Calculated properties

rhombohedral B6Sb (R-3m) | HSE06@PBE | calculated band gap 2.85 eV
TiTcPtAl (F-43m) | DFT (PBEsol) | longitudinal speed of sound in a polycrystal 5.962 km/s | transverse speed of sound in a polycrystal 3.320 km/s | elastic Debye temperature 454.8 K
tetragonal Rb2TiWN4 (I-4), biaxially strained by +1% in the (001) plane | HISS+SOC | mean electron effective mass 0.57 electron masses
rhombohedral C4Cl3CoO4Si (R3), under uniaxial strain of +0.75% in the [11-20] direction | r²SCAN+rVV10 | calculated smallest direct gap 4.153 eV
tetragonal Cs3OsO4 (I4/mmm) | PET-OMat-S (machine-learned potential) | shear modulus (Hill average) 8.33 GPa | Young's modulus (Hill average) 22.76 GPa | elastic constant C11 58.21 GPa | elastic constant C12 27.37 GPa | elastic constant C13 16.53 GPa | elastic constant C33 33.34 GPa
monoclinic CrPt2 (Cm), fixed CrIr2 cell | DFT (PBEsol) (remark: doubtful) | calculated band gap 0.00 eV
AuPd2Sn2 (Pmma) | DFT (r2SCAN) | density 11.25 g/cm³ | mean distance to the nearest neighbour 2.761 Å | lattice constant a 5.702 Å | lattice constant b 4.344 Å | lattice constant c 7.714 Å | mean distance from the Pd site to its first shell of neighbours 2.833 Å
NpMn2 (Fd-3m) | r²SCAN-L | net magnetic moment 1.17 μB per atom [experimental value: NpMn2 (Laves phase, Fd-3m): saturation moment per atom 0.133 μB (polycrystal, 5 K, extrapolated to saturation)]